First-principles data

Si0.5Ge0.5(100)-(2×1):H with one H per dimer atom, Ta atom (bonded to H and 5 Cl) of intact adsorbed TaCl5, at a coverage of 0.82/nm² / r2SCAN+rVV10 (remark: one random arrangement of the alloy) / internuclear distance of the tantalum-hydrogen bond: 1.99 Å / shortest Ta–Cl bond: 2.26 Å / d_max(Ta–Cl): 2.34 Å / height z (z = 0 at the top heavy atom of the adsorbate-free surface): 3.2 Å